GGA-PBE predicts that As substituting for Te (next to 3 In and 3 Sb) in a sheet of InSbTe3 (1 in 12) has a computed gap between filled and empty levels of 0.000 eV. PET-OMAD-S (machine-learned potential) predicts that a Ti$_\text{Zr}^{×}$ center in orthorhombic HfZrTiN$_3$ (Imm2) (30-site supercell, all Δμ = 0 relative to the elemental phases) has a formation energy of 0.1 eV. r²SCAN predicts that PbCdSeTe (R3m) has a lattice constant a of 4.330 Å and a lattice constant c of 21.20 Å. SevenNet-0 (machine-learned potential) predicts that hexagonal SrLa (P$\bar{6}$m2) has a formation energy of 0.1 eV/atom.